| formula | symmetry | system | functional | remark | result |
|---|---|---|---|---|---|
| HfTi4VN6 | P3m1 | - | HSE06 hybrid DFT | doubtful: it includes the strain energy of another functional's geometry | formation energy per atom -1.66 eV atom⁻¹ |
| hexagonal SrPt2Au3 | #191 | - | HSE06 hybrid DFT | - | average DOS within approximately ±0.2 eV of the Fermi level 0.256 states/eV per atom |
| tetragonal Ba2CaScSb2 | #115 | - | DFT (PBEsol) | - | atomic volume 33.5 Å3/atom |
| tetragonal Li2TlPO4 | #121 | -1.5% [100] uniaxial strain | LDA+SOC | - | E_strained − E_unstrained 0.461 meV/atom; uniaxial tensile stress (negative in compression) -0.838 GPa |
| monoclinic ordered Cs0.5K0.5HS | #6 | - | r2SCAN meta-GGA | - | calculated smallest valence-to-conduction band gap at the same k-point 3.531 eV |
| rhombohedral ordered Sc0.25In0.5Al0.25N | #160 | - | vdW-DF3-opt1 | - | calculated E_gap 1.54 eV |
| orthorhombic YAl2GaN4 | #25 | - | r2SCAN meta-GGA | - | formation energy per atom -1.25 eV atom⁻¹ |
| InGaSb2O8 | P-1 | - | DFT (PBEsol) | doubtful | mean clamped-ion dielectric constant 4.750; orientationally averaged refractive index in the long-wavelength limit 2.179 |
| orthorhombic TaVNbRu | #74 | - | DFT (PBEsol) | - | atomic volume 15.3 Å3/atom |
| rhombohedral CsBiS2 | #166 | - | r2SCAN meta-GGA | - | me* 0.26 m0 |
| Al6PAs5 | P-4m2 | at 3 GPa | HSE06 hybrid DFT | - | calculated E_gap 1.98 eV |
| rhombohedral ordered Cd0.75Zn0.25S0.25Te0.75 | #160 | (11-20)-plane biaxial strain: +3% | HSE06 hybrid DFT | - | calculated smallest valence-to-conduction band gap at the same k-point 0.863 eV; E_strained − E_unstrained 13.62 meV/atom; average in-plane stress (tensile positive) 2.291 GPa |
| tetragonal ordered Mg0.2Cd0.8O | #87 | (100)-plane biaxial strain: +1% | HSE06 hybrid DFT | - | atomic volume 12.5 Å3/atom |
| rhombohedral Li3MoO3F3 | #146 | pressure: 1.5 GPa | HSE06+BSE | - | Eb^exc of the direct-exciton ground state 2.924 eV; energy of the lowest optically active exciton 4.129 eV; real part of the complex refractive index at 589 nm with excitonic effects 1.808 |
| LaTeF | P-6m2 | - | PET-MAD-S 1.6 (machine-learned potential) | without LO-TO splitting | highest Γ-point phonon frequency 244 1/cm |
| In4P3As | Amm2 | - | DFT (PBEsol) | - | atomic volume 26.1 Å3/atom |
| orthorhombic TaZr2TiN2 | #38 | - | r2SCAN meta-GGA | - | mass density 8.416 g cm⁻³; mean NN distance 2.152 Å; cell parameter a 3.172 Å; unit cell dimension b 7.713 Å; lattice parameter c 7.086 Å; average Ta-site bond length (3 nearest neighbors) 2.167 Å |
| orthorhombic WPdPt | #63 | - | vdW-DF3-opt1 | - | calculated E_gap 0.00 eV |
| CaZnO2 | P3121 | - | r2SCAN+D3(BJ) | - | formation energy per atom -2.37 eV atom⁻¹ |
| tetragonal Ti2AgCu | #99 | - | DFT (PBEsol) | - | compression modulus 140 GPa |
| tetragonal ZnGa2SnN4 | #82 | - | DFT (PBEsol) | - | atomic volume 12.3 Å3/atom |
| Li4OBrI | I4mm | - | DFT (PBEsol) | - | elastic Debye temperature θD 301.2 K |
| PdPbF6 | R-3m | - | r2SCAN meta-GGA | doubtful: two programs disagree under PBEsol | lowest zone-center optical phonon frequency (negative if imaginary) -62.46 1/cm |
| rhombohedral Ga3B2P5 | #160 | - | r2SCAN meta-GGA | - | formation energy per atom -0.27 eV atom⁻¹ |